Simulation summary

formula & symmetry & system & method & remark & result \\
\hline
amorphous In-Ga-Zn-O (In:Ga:Zn = 5:1:3) & - & O atom (of those within 4 Å) whose 1s level changes most at an O vacancy (charge 0) & r2SCAN with half a core hole & such values missed their lab check; a learned potential made the glass; some sites may ionize in a larger cell; some sites aren't minima in HSE06 & O K-edge XAS center-of-mass shift vs. the same atom with no defect (avg. of 15 sites) -0.13 eV; O K-edge absorption centroid shift relative to the same atom without the defect, minimum over 15 sites -0.54 eV; O K-edge XANES centroid shift vs. the same atom without the defect (max of 15 sites) 0.07 eV; O K-edge NEXAFS centroid shift scatter (1σ, N = 15 sites) 0.21 eV \\
Ti on an Al site at the Σ3 (112)[1-10] symmetric tilt grain boundary of L1_2-ordered Al3Sc & - & solute coverage of one atom per 1.64 nm² & r²SCAN & not checked against measurements; the host has moments that may be an artifact; the cut leaves faces that lie above the crystal's plain ones & Rice-Wang change in work of separation per solute atom, solute left in its as-cleaved position (negative if embrittling) 1.02 eV; solute-induced change in work of separation, without solute migration to a more stable surface site 0.10 J m-2; as-cleaved fracture-surface segregation energy relative to substitutional solute in bulk Al3Sc (negative = attractive) -0.23 eV \\
Mo–Rh pair (neutral atoms, isolated) & - & lowest state found, referenced to the free atoms & scalar-relativistic ωB97M-V & not checked against measurements & interaction energy at a separation of 0.7 Å 916.4 eV; interaction energy at a separation of 0.8 Å 534.8 eV; interaction energy at a separation of 0.9 Å 311.8 eV; interaction energy at a separation of 1 Å 184.9 eV; interaction energy at a separation of 1.1 Å 110.6 eV; interaction energy at a separation of 1.2 Å 65.72 eV \\
(0 1 0) orthorhombic TiSi2 surface & Fddd & C54 structure, axes b < a < c, 16.7 Å slab, relaxed in the 1×1 cell, cut between atomic planes 1.20 Å apart, with Ti and Si outermost on both sides, for the Si atom 1.13 Å below the outermost atom & r²SCAN & - & out-of-plane displacement Δz from the bulk site (positive outward) 0.03 Å; in-plane displacement from the bulk position 0.13 Å; net Bader charge -0.59 e; nearest-neighbour Si-Si distance 2.395 Å \\
Zn-site-doped ZnO (P63mc, [Zr]/([Zr]+[Zn]) = 2.78%, N_Zr = 1.2×10²¹ cm⁻³) & - & non-SOC calculation, ordered array of neutral impurities, host at its undoped r2SCAN lattice constants & HSE06 on r2SCAN geometries & not checked against measurements & EF − E_CBM 1.702 eV \\
cubic Al & Fm-3m & fluorine interstitial (F_{i}), P_HF = P_H2 = 1 bar, solid solution only, compounds not considered & r²SCAN & not checked against measurements & log₁₀ ceq (dissolved F atoms per host atom, T = 100 °C) -12.2; log₁₀ ceq (dissolved F atoms per host atom, T = 400 °C) -8.4; log₁₀ ceq (dissolved F atoms per host atom, T = 800 °C) -6.6 \\
amorphous In-Ga-Zn oxide (In:Ga:Zn = 1:2:1) & - & O atom (bonded to 1 In, 1 Ga and 2 Zn; 2.23 Å from the defect) at an O vacancy holding two H (charge 0; as two H on metals; the missing O was bonded to 1 Ga and 3 Zn; nearest metals Zn at 1.7 Å, Zn at 1.9 Å, Zn at 1.9 Å, Ga at 2.4 Å and In at 3.5 Å) & HSE06 on r2SCAN geometries & such values missed their lab check; a learned potential made the glass; includes a lasting rearrangement of the glass & nuclear quadrupole coupling constant C_Q of ¹⁷O 3.87 MHz \\
BN & F-43m & interstitial B, in its lowest form at each charge & DD-r2SCAN & not checked against measurements & relaxation volume in charge state 0 12.4 Å³; (dE_f/dε_∥)_min over orientations, (001) biaxial strain, tension positive, q = 0 -596 meV/%; (dE_f/dε_∥)_max over orientations, (001) biaxial strain, tension positive, q = 0 -308 meV/%; rate of change of the formation energy with uniaxial-stress tensile strain along [110], q = 0, lowest value over orientations -301 meV/%; rate of change of the formation energy with uniaxial-stress tensile strain along [110], q = 0, highest value over orientations -111 meV/% \\
the reaction SiH2Br* → SiHBr* + H* on Mo(321) & - & - & RPBE//rev-vdW-DF2 & not checked against measurements & ΔE_rxn (species adsorbed separately) -0.81 eV \\
near-interfacial V_O in an amorphous Al2O3/InGaZn4O7 bilayer, both layers amorphous & - & 1.0 Å into the amorphous InGaZn4O7 from interface 1, total charge +2, reaction: H in the O vacancy + H on a nearby anion → the vacancy + H2 & r2SCAN + transition-state theory with a kT/h prefactor & one path at one site in one model; not checked against measurements & log10(kf/s⁻¹) with zero-point energy correction at 125 °C 4.7; log10(kf/s⁻¹) with zero-point energy correction at 400 °C 8.3; log10 of the reverse-reaction rate per second with zero-point vibrational energy correction, 125 °C 5.4; log10 of the reverse-reaction rate per second with zero-point vibrational energy correction, 400 °C 8.7 \\
sublimation 1/2 Al2(OtBu)2(Me)2Cl2(s) → AlC5ClH12O(g) & - & molecular solid in P21/c, primitive cell of 2 formula units, assumed to pack like the corresponding gallium compound & PBE0-D4//rev-vdW-DF2 & the same calculation in rev-vdW-DF2 missed its lab check on differences between like compounds & magnitude of the static lattice energy (vibrations neglected) 189.3 kJ mol⁻¹; latent heat of sublimation at 298 K, estimated by subtracting 2RT from the static energy 184.4 kJ mol⁻¹ \\
H3PO4-induced splitting of the Si–N bond in a water-solvated silicon nitride cluster (Si(NHSiH3)F2-NHSiH3) & - & extra explicit waters: 3, etchant: 1 M, mechanism: associative & LC-ωPBE-D3(BJ)/SMD//B3LYP-D4 & this method missed its lab check & ΔGRC relative to isolated reactants (T = 25 °C) 30.7 kJ mol⁻¹; Gibbs energy of activation Δ‡G for TS1 measured from the isolated reactants (formation of the Si-O bond, 25 °C) 35.5 kJ mol⁻¹; G_rel of the 1st intermediate (adduct, T = 25 °C, referenced to separated reactants) 29.4 kJ mol⁻¹; G(TS2, 2 H transfers) − G(separated reactants) at 25 °C 27.3 kJ mol⁻¹; Gibbs free energy change from the separated reactants to the second intermediate, an adduct, at 25 °C -4.3 kJ mol⁻¹; relative Gibbs energy of TS3 (Si-N scission, 25 °C, separated reactants = 0) 15.2 kJ mol⁻¹ \\